First-principles data

Zr₃Bi₂Sb (#63) was studied in r2SCAN+rVV10, where its interband ε_2 at 3 eV equals 16 and its interband ε_2 at 5 eV equals 11.